## hexagonal graphite (carbon), sheet, 1 layer
vdW-DF2 results
energy of cleavage: 0.41 J/m2

## GaSbTe3 [R3m, No. 160], sheet, 2 layers
PBE+D3(BJ) results
energy of cleavage: 0.53 J/m2